{"formula": "underdense amorphous InGaZnO4 of density 5.24 g/cm³", "case": "O atom (bonded to 1 In and 2 Zn at 1.89 to 2.08 Å), defect-free, melt-quenched sample 6", "xc": "r2SCAN with semicore states", "remark": "such values missed their lab check; a learned potential made the glass", "C_Q (e²qQ/h) of ¹⁷O [MHz]": 5.29}